Calculated properties

| compound | symmetry | method | shear modulus G [GPa] | elastic modulus (E) [GPa] |
|---|---|---|---|---|
| BaAl$_{2}$ZrO$_{6}$ | #15 | DFT (r2SCAN) | 44 | 115 |